Calculated properties

r2SCAN + SOC run on SmAuSn in P6_3mc, holes (remark: The undoped crystal's own electrons and holes change the coefficient by 10 μV/K or more up to 10²⁰ per cm³ at 300 K, up to 10²⁰ at 600 K and up to 10²⁰ at 900 K, and the second set's often at heavier doping and lower temperature too. Those values, of which some even have their sign reversed, hang on the overlap, and on giving electrons and holes the same relaxation time. r2SCAN can close a real gap. In the DFT code and without spin-orbit coupling, HSE06 gives these bands no gap) finished: thermopower S with 1e+18 carriers/cm³ at 300 K = -20 uV/K, thermopower S with 1e+19 carriers/cm³ at 300 K = -20 uV/K, thermopower S with 1e+20 carriers/cm³ at 300 K = -11 uV/K, thermopower S with 1e+21 carriers/cm³ at 300 K = 1 uV/K